Computed values

amorphous HfO2 on amorphous Al2O3, Al atom (bonded to 1 H at 1.64 Å and 3 O at 1.74 to 1.78 Å; bonded to the added H; 0.2 Å into the amorphous Al2O3 from the interface) at an O vacancy with added H (charge -1; 0.3 Å into the amorphous HfO2 from the interface) in a stack by DFT-HSE06 (remark: one small model of the interface; includes a wider rearrangement of the stack) → q_IAO(Al) in the ground state 1.19 e
Si3N4 on the polar faces of Al0.25Ga0.75N, Al atom (bonded to 4 N at 1.80 to 2.00 Å; 1.8 Å from the defect's centre; 1.3 Å into the Al0.25Ga0.75N from the interface at the N face (000-1) of Al0.25Ga0.75N) at an N dangling bond (backed by two Al and one Ga) (charge -1; 0.9 Å into the Al0.25Ga0.75N from the interface at the N face (000-1) of Al0.25Ga0.75N) in a stack by DFT-HSE06 (remark: one small model of the interface) → q_IAO(Al) in the ground state 1.09 e
amorphous Al₂O₃ with an amorphous ZrO₂ overlayer, Al atom (bonded to 3 O at 1.81 to 1.82 Å and 1 Zr at 2.89 Å; 1.6 Å from the defect's centre; 1.2 Å into the amorphous Al2O3 from the interface) at an O vacancy (charge 0; 0.5 Å into the amorphous Al2O3 from the interface) in a stack by DFT-HSE06 (remark: one small model of the interface) → q_IAO(Al) in the ground state 0.73 e